First-principles data

transition-state theory on HSE06-D3(BJ)//r²SCAN+rVV10 predicts that the reaction Hf(NO3)4 → Hf(NO3)3* + NO3* at a full inhibitor layer of aniline (bound by aniline + OH* → C6H6N* + H2O; 4.2 per nm²) on amorphous HfO2 with 6.7×10¹⁴ OH/cm² (1.19 nm² surface unit cell, gas-phase pressure of 10 Pa) (remark: not checked against measurements; a higher saddle may lie on the way; from a constrained structure, not a true saddle; one patch of a glass that a learned potential made; other bonds change too; the product can fall back, so it assumes a further step that takes 1 s; with estimated vibrations) has a log10(net TOF / s⁻¹) at 150 °C, without competing reactions of -37.3, a log10(net TOF / s⁻¹) at 250 °C, without competing reactions of -33.3 and a log10(net TOF / s⁻¹) at 350 °C, without competing reactions of -30.5.
transition-state theory on optB88-vdW//r²SCAN+rVV10 predicts that tetrakis(dimethylamido)hafnium adsorbed on a full inhibitor layer of (3-aminopropyl)triethoxysilane (bound by APTES → SiC9H22NO3* + H*; 1.7 per nm²) on a-Si3N4 surface bearing 4.3 NH2 groups and 4.3 NH groups per nm² (1.16 nm² surface unit cell, gas-phase pressure of 10 Pa) (remark: not checked against measurements; one patch of a glass that a learned potential made; the reference layer relaxed to a lower form; the slab has a lower form; with estimated vibrations) has a log10(θ) at adsorption-desorption equilibrium for the intact molecule, 250 °C, reactions ignored of -8.9.
r²SCAN+rVV10 predicts that the reaction [C4H7O]* + MoO2Cl2 → Cl* + [C4H7O]MoO2Cl* at a full inhibitor layer of butanal (bound by butanal → C4H7O* + ½ H2; 5.4 per nm²), less one molecule per cell, on bare platinum(111) (supercell area of 1.67 nm²) (remark: not checked against measurements; the reference layer relaxed to a lower form; the top may be a constrained point on the way into the layer) has a TS energy relative to separated reactants of -0.14 eV.
r²SCAN+rVV10 gives GaCl3 adsorbed on a full inhibitor layer of butanethiol (bound by BuSH → C4H9S* + ½ H2; 5.6 per nm²), less one molecule per cell, on pristine TiN(100) (supercell area of 1.78 nm²) (remark: not checked against measurements; the reference layer relaxed to a lower form) an E_ads of the molecule (negative = bound) of -0.52 eV.